DFT results

Task: estimate the a mean-field microkinetic model on rev-vdW-DF2 (worse than guessing on published processes) result for Ir-on-Ir(111) thermal ALD with a CpIr(CH2=CHCH=CH2) half-cycle followed by the (CH3)3CNH2 half-cycle (doses: 10 Pa for 2 s then 100 Pa for 10 s, with 5 s purges) (remark: this model missed its lab check; the model has no sink for the precursor's carbon, so any that stays limits growth; no growth of Ir, with solid C favoured; that may be false, as this functional puts deposition too far uphill).
Answer: net Ir growth per cycle (200 °C) 0.00 atoms/nm², net Ir growth per cycle (300 °C) 0.00 atoms/nm² and net Ir growth per cycle (400 °C) 0.00 atoms/nm²

Task: estimate the a mean-field microkinetic model on optB88-vdW//rev-vdW-DF2 (worse than guessing on published processes) result for Ir(Me-amd)(CO)2/Si3H8 thermal ALD of IrSi on Si-terminated IrSi(011) (b < a < c setting) (doses: 10 Pa for 2 s then 100 Pa for 10 s, with 5 s purges, Me-amd: N,N'-dimethylacetamidinate) (remark: this model missed its lab check; growth from the precursor alone may be false; the precursor already loosens a ligand as it lands; the model has no sink for the precursor's carbon, so any that stays limits growth; unlimited, CVD-like growth from an endless supply of gas, off the film's composition, with solid C favoured; may be a numerical spike).
Answer: net Ir growth per cycle (200 °C) 1.9 atoms/nm² and net Si growth per cycle (200 °C) 3.2 atoms/nm²